Q: What does r²SCAN give for cubic AlGd3C in Pm-3m, cubic (under biaxial strain of -0.5% in the (001) plane)?
A: The net magnetic moment is 4.25 μB per atom.

Task: estimate the r2SCAN+rVV10 result for hexagonal Au3CoTh2 in P-6m2, hexagonal.
Answer: net magnetic moment 0.23 μB per atom